DFT results

formula	space group	functional	enthalpy of formation [eV/atom]	measured
orthorhombic SnPdPr2O7	Imma, #74	r2SCAN meta-GGA	-2.38	-
β-HgS	F-43m	HSEsol	-0.27	formation enthalpy -54 kJ/mol, or -0.28 eV/atom (β, cubic)
tetragonal dialuminum trisulfide	-	HSE06+D3	-1.26	Al2S3 (P61): formation enthalpy -172.9 kcal/mol (298 K, combustion microbomb calorimetry)
cubic Fe6Ba4O12Te	I-43m, #217	r2SCAN+U+rVV10	-2.12	-
monoclinic AlMn2CuO6	C2/m, #12	r2SCAN+U	-1.99	-
o-silicon monophosphide	-	r2SCAN+rVV10	-0.17	formation enthalpy -61.9 kJ/mol (298 K)
triclinic NaSi3BO8	P-1, #2	r2SCAN+rVV10	-2.90	-
orthorhombic SnRa3Si3Se	Pnma, #62	r2SCAN+rVV10	-0.83	-
LiBa2IO6	Fm-3m	r2SCAN meta-GGA	-2.02	-
monoclinic Nb3Se8I4	P2/m, #10	r2SCAN+rVV10	-0.64	-
rhombohedral Bi8Cu3Ni8Li5	R-3m, #166	r2SCAN+rVV10	-0.07	-
Be2SnSiP4	I-4	HSE06 hybrid DFT	-0.36	-
monoclinic Nb8B8O31S	Cm, #8	r2SCANh	-2.69	-
orthorhombic V2ZnBi2O9	Cmc21, #36	r2SCAN+rVV10	-1.96	-
BiSbF8	P-1	HSE06 hybrid DFT	-2.40	-
CuRu2O6	Immm	r2SCAN+U	-1.04	-